| compound | symmetry | method | result | experimental value |
|---|---|---|---|---|
| BaZn2GaP | No. 107 | r2SCAN | ħω_p (intraband, unscreened) 3.18 eV; minimum unscreened plasma energy over polarizations 2.43 eV; lowest plasmon energy ħω_pl 12.55 eV; solar-weighted absorptance of an optically thick sample 51 %; visible light transmittance of a 10 nm film 21 %; hyperbolic window width 0.00 eV | - |
| Sr2YbReO6 | No. 225 | r2SCAN | average Bader charge of Sr 1.65 e; average Bader charge of Yb 1.97 e; average Bader charge of Re 2.67 e; average Bader charge of O -1.32 e | - |
| Ca122 (CaFe2As2) | No. 139 | r2SCAN | Pugh ratio (K/G) 2.64; speed of longitudinal sound waves 4.16 km s⁻¹; transverse sound velocity 2.08 km s⁻¹; Debye sound velocity vD 2.34 km s⁻¹; Debye temperature (ΘD) 263 K; minimum lattice thermal conductivity 0.66 W/(m·K) | Debye temperature = 267 K (single crystal, calorimetric, relaxation calorimetry) |
| KNa2Sn2Cl7 | Imm2 | r2SCAN+rVV10 | formation enthalpy -1.66 eV/atom | - |
| V4MnRu3 | No. 123 | r2SCAN | avg. Bader vol. (V) 9.8 Å³; avg. Bader vol. (Mn) 14.1 Å³; avg. Bader vol. (Ru) 17.8 Å³ | - |
| AgPS3 | No. 12 | r2SCAN | hole effective mass mh* at 10° from [100] 1.1 mₑ; hole effective mass at 10° from the c* axis 3.1 mₑ; mh* along b 4.2 mₑ | - |
| SrAgZn | No. 44 | r2SCAN | bulk elastic modulus 40 GPa | - |
| CaY2In9 | No. 123 | r2SCAN | bulk elastic modulus 54 GPa | - |
| IrCuIn4 | P4/mmm | r2SCAN | bulk elastic modulus 92 GPa | - |
| Cu2FeBr6 | No. 15 | r2SCAN+U+rVV10 | m(Cu) -0.23 μB; m(Fe) 3.86 μB | - |
| NpPu2F8 | No. 12 | r2SCAN | calculated Eg^SOC 0.00 eV | - |
| NbFe2Pd6 | C2/m | r2SCAN | m(Nb) -0.26 μB; m(Fe) 3.33 μB | - |
| Cs8Ga5H15 | No. 203 | r2SCAN | nearest-neighbour bond length d(Ga–H) 1.63 Å; shortest Ga–Ga bond length 2.49 Å; nearest-neighbour bond length d(Cs–H) 3.03 Å | - |
| Ag5In2Ga4 | C2/m | r2SCAN | Fermi-level density of states 0.32 per eV per atom | - |
| Co2Ta9S6 | P-62m | HSE06 | calculated bandgap 0.00 eV | - |
| ScTiCo2 | No. 123 | r2SCAN | number of electrons in occupied 3d states per Sc atom 2.1; DOS-weighted average of E − EF over occupied Sc 3d states -2.15 eV; number of electrons in occupied 3d states per Ti atom 2.9; DOS-weighted average of E − EF over occupied Ti 3d states -2.03 eV; number of electrons in occupied 3d states per Co atom 7.8; DOS-weighted average of E − EF over occupied Co 3d states -2.18 eV | - |